Calculated properties

Compound, Method, Remark, "Intrinsic activation energy of the surface step, from the adsorbed reactant [eV]"
the reaction MoO(C6H6)* → Mo(C6H6)* + O* on Mo(321), rev-vdW-DF2, "this method missed its lab check; only an estimate, as no saddle converged", 0.72